* Ag substituting for one Si atom at a depth of 0.6 Å in Co/Si-terminated CoSi(100), optimized geometry has Ag off its nominal site: rev-vdW-DF2 (remark: this method missed its lab check on pure metals) segregation energy (from the like site 4.4 Å deep, negative if this site is favored) -0.96 eV
* Ge (Fd-3m), interstitial O at the intrinsic stacking fault on (111), charge 0: HSE06 on r2SCAN geometries (VASP) (remark: not checked against measurements) segregation energy (on the lowest site in the fault, negative if bound) -0.094 eV
* cubic IrAl (Pm-3m, No. 221), tungsten on an iridium site at an antiphase domain boundary lying on (110), R = 1/2[1-11], after in-plane sliding away from the ideal structure: RPBE on r2SCAN geometries (remark: not checked against measurements; the reference site may not be converged; the guest's magnetic state differs between sites) segregation energy (on the site nearest the fault plane, negative if bound) 0.086 eV
* cubic molybdenum (Mo) (Im-3m, No. 229), Mo-site Sn at the energy barrier top for 1/2[1-11] shear on (110): PBEsol on r2SCAN geometries (remark: not checked against measurements) segregation energy (on the site nearest the fault plane, negative if bound) -0.699 eV
* hexagonal silicon carbide (SiC) (P6$_{3}$mc, No. 186), interstitial Na at the (4,1) stacking fault on the (0001) plane, polytype 4H, Zhdanov numbers along the outward normal of the Si face, net charge +1: r2SCAN (VASP) (remark: not checked against measurements; uncertain by about 0.005 eV from the potential step across the fault) segregation energy (on the lowest site in or beside the fault, negative if bound, from the side of the polar fault on which the guest's energy is lower) 0.115 eV
* cubic gallium antimonide (GaSb) (F-43m, No. 216), interstitial lithium at a (110) antiphase domain boundary, in the q = +1 charge state: HSE06 on r2SCAN geometries (VASP) (remark: not checked against measurements) segregation energy (on the lowest site in the fault, negative if bound) 0.011 eV, segregation energy (on the lowest site near the fault, negative if bound) -0.049 eV
* cubic boron nitride (BN) (F-43m, No. 216), substitutional Sn on the N site at the (111) intrinsic stacking fault, in the q = -1 charge state: PBEsol on r2SCAN geometries (remark: not checked against measurements) segregation energy (on the site nearest the fault plane, negative if bound, from the side of the polar fault on which the guest's energy is lower) -0.428 eV
* cubic copper (Cu) (Fm-3m, No. 225), Cu-site Se at the energy barrier top for 1/6[11-2] shear on (111): r2SCAN meta-GGA (remark: not checked against measurements) segregation energy (on the site nearest the fault plane, negative if bound) -0.188 eV, change in the fault energy per 1% of sites (estimated for a dilute random solution) -11.4 mJ/m²
* hexagonal gallium nitride (GaN) (P6$_{3}$mc, No. 186), Sn_N at the (0001) extrinsic stacking fault, in the q = -1 charge state: PBEsol on r2SCAN geometries (remark: not checked against measurements) segregation energy (on the site nearest the fault plane, negative if bound, from the side of the polar fault on which the guest's energy is lower) -0.007 eV
* substitutional C on the Rh site 0.5 Å below the Si-terminated (011) surface of MnP-type RhSi, axis convention b < a < c, C relaxes away from the substitutional site: rev-vdW-DF2 (remark: this method missed its lab check on pure metals; reference state: a whole plane shifted sideways, so it may depend on the slab's size) segregation energy (from the like site 3.3 Å deep, negative if this site is favored) -0.11 eV
* AlN (F-43m), In on Al's site at the intrinsic stacking fault on (111), charge 0: PBEsol on rescaled r2SCAN geometries (VASP) (remark: not checked against measurements) segregation energy (on the site nearest the fault plane, negative if bound) 0.150 eV, segregation energy (on the lowest site near the fault, negative if bound) -0.002 eV
* Ru (P63/mmc), Ag on Ru's site at the top of the slip by 1/3[-12-10] on (10-10): r2SCAN meta-GGA (remark: not checked against measurements; the reference site may not be converged) segregation energy (on the site nearest the fault plane, negative if bound) -0.586 eV
* InN (P63mc), B on In's site at the I2 stacking fault on (0001), charge 0: r2SCAN meta-GGA (remark: not checked against measurements; a lower structure may be missing) segregation energy (on the site nearest the fault plane, negative if bound) 0.058 eV, segregation energy (on the lowest site near the fault, negative if bound) -0.008 eV, change in the fault energy per 1% of sites (estimated for a dilute random solution) -0.7 mJ/m²
* GaAs (F-43m), B on Ga's site at the intrinsic stacking fault on (111), charge 0: PBEsol on rescaled r2SCAN geometries (VASP) (remark: not checked against measurements) segregation energy (on the site nearest the fault plane, negative if bound) 0.031 eV, segregation energy (on the lowest site near the fault, negative if bound) -0.011 eV
* NiAl (Pm-3m), Ta on Ni's site at the antiphase boundary on (110), with a shift of 1/2[1-11], after sliding sideways from the ideal structure: r2SCAN meta-GGA (remark: not checked against measurements) segregation energy (on the site nearest the fault plane, negative if bound) -0.738 eV
* cubic indium arsenide (InAs) (F-43m, No. 216), scandium on an indium site at an antiphase domain boundary lying on (110), after a lateral shift from the ideal structure, charge state 0: r2SCAN meta-GGA (remark: not checked against measurements) segregation energy (on the site nearest the fault plane, negative if bound) 0.725 eV, segregation energy (on the lowest site near the fault, negative if bound) -0.032 eV
* cubic gold (Au) (Fm-3m, No. 225), Pd replacing Au at the coherent twin interface with (111) twin plane: PBEsol on rescaled r2SCAN geometries (VASP) (remark: not checked against measurements) segregation energy (on the site nearest the fault plane, negative if bound) 0.040 eV, segregation energy (on the lowest site near the fault, negative if bound) 0.024 eV
* InP (F-43m), Be on In's site at the intrinsic stacking fault on (111), charge -1: r2SCAN (VASP) (remark: not checked against measurements; uncertain by about 0.005 eV from the potential step across the fault) segregation energy (on the site nearest the fault plane, negative if bound, from the side of the polar fault on which the guest's energy is lower) 0.059 eV, segregation energy (on the lowest site near the fault, negative if bound, from the side of the polar fault on which the guest's energy is lower) 0.035 eV
* cubic cadmium telluride (CdTe) (F-43m, No. 216), Mg replacing Cd at the coherent twin interface with (111) twin plane, rotation twin, q = 0: PBEsol on r2SCAN geometries (remark: not checked against measurements) segregation energy (on the site nearest the fault plane, negative if bound) -0.003 eV, segregation energy (on the lowest site near the fault, negative if bound) -0.005 eV
* cubic silicon (Si) (Fd-3m, No. 227), substitutional N on the Si site at the (111) intrinsic stacking fault, in the q = +1 charge state: r2SCAN (VASP) (remark: not checked against measurements) segregation energy (on the site nearest the fault plane, negative if bound) 0.036 eV, segregation energy (on the lowest site near the fault, negative if bound) 0.002 eV
* cubic gallium phosphide (GaP) (F-43m, No. 216), substitutional Mn on the Ga site at the (111) intrinsic stacking fault, in the q = -1 charge state: r2SCAN (VASP) (remark: not checked against measurements; uncertain by about 0.005 eV from the potential step across the fault) segregation energy (on the site nearest the fault plane, negative if bound, from the side of the polar fault on which the guest's energy is lower) -0.026 eV
* hexagonal titanium (Ti) (P6$_{3}$/mmc, No. 194), Mo_Ti at the (0001) I2 stacking fault: r2SCAN meta-GGA (remark: not checked against measurements; a lower structure may be missing) segregation energy (on the site nearest the fault plane, negative if bound) -0.254 eV
* As in place of one Ir atom 0.8 Å below the Si-terminated IrSi(011) surface, axes b < a < c, As relaxes off the site: BEEF-vdW on rescaled rev-vdW-DF2 geometries (remark: the same calculation in rev-vdW-DF2 missed its lab check on pure metals; metastable, as the impurity lies lower away from the site; reference state: a whole plane shifted sideways, so it may depend on the slab's size) segregation energy (from the like site 3.5 Å deep, negative if this site is favored) -1.33 eV
* Sb substituting for one Pt atom at a depth of 1.0 Å in Si-terminated PtSi(011), axis convention b < a < c, Sb relaxes away from the substitutional site: RPBE on rescaled rev-vdW-DF2 geometries (remark: the same calculation in rev-vdW-DF2 missed its lab check on pure metals; reference state: metastable, as a structure with a displaced host atom lies lower) segregation energy (from the like site 4.0 Å deep, negative if this site is favored) -2.74 eV
* δ-Ni$_{2}$Si(100) slab in which one Ni atom 0.7 Å below the Ni-terminated surface is replaced by Ga, axis convention b < a < c, Ga relaxes away from the substitutional site: r2SCAN+rVV10 on rescaled rev-vdW-DF2 geometries (remark: the same calculation in rev-vdW-DF2 missed its lab check on pure metals; reference state: a host atom moved far off its site) segregation energy (from the like site 3.8 Å deep, negative if this site is favored) -1.14 eV
* cubic aluminum phosphide (AlP) (F-43m, No. 216), substitutional Sn on the Al site at the (111) intrinsic stacking fault, in the q = +1 charge state: r2SCAN (VASP) (remark: not checked against measurements; uncertain by about 0.005 eV from the potential step across the fault) segregation energy (on the site nearest the fault plane, negative if bound, from the side of the polar fault on which the guest's energy is lower) 0.035 eV, segregation energy (on the lowest site near the fault, negative if bound, from the side of the polar fault on which the guest's energy is lower) 0.019 eV
* cubic silver (Ag) (Fm-3m, No. 225), Ag-site Si at the energy barrier top for 1/6[11-2] shear on (111): RPBE on r2SCAN geometries (remark: not checked against measurements) segregation energy (on the site nearest the fault plane, negative if bound) -0.034 eV
* cubic aluminum (Al) (Fm-3m, No. 225), substitutional Rh on the Al site at the (111) intrinsic stacking fault: RPBE on rescaled r2SCAN geometries (VASP) (remark: not checked against measurements; the reference site may not be converged) segregation energy (on the site nearest the fault plane, negative if bound) 0.090 eV, segregation energy (on the lowest site near the fault, negative if bound) -0.071 eV
* cubic aluminum arsenide (AlAs) (F-43m, No. 216), thallium on an aluminum site at an antiphase domain boundary lying on (110), after a lateral shift from the ideal structure, charge state 0: HSE06 on r2SCAN geometries (remark: not checked against measurements; the reference site may not be converged) segregation energy (on the site nearest the fault plane, negative if bound) -0.581 eV
* hexagonal zinc oxide (ZnO) (P6$_{3}$mc, No. 186), iodine on an oxygen site at an I1-type (0001) stacking fault, in the q = +1 charge state: r2SCAN meta-GGA (remark: not checked against measurements) segregation energy (on the site nearest the fault plane, negative if bound, from the side of the polar fault on which the guest's energy is lower) -0.010 eV, segregation energy (on the lowest site near the fault, negative if bound, from the side of the polar fault on which the guest's energy is lower) -0.060 eV
* hexagonal zirconium (Zr) (P6$_{3}$/mmc, No. 194), Te_Zr at the (0001) I2 stacking fault: PBEsol on r2SCAN geometries (remark: not checked against measurements) segregation energy (on the site nearest the fault plane, negative if bound) -0.408 eV
* Os (P63/mmc), Ni on Os's site at the I2 stacking fault on (0001): RPBE on r2SCAN geometries (remark: not checked against measurements; the reference site may not be converged) segregation energy (on the site nearest the fault plane, negative if bound) -0.274 eV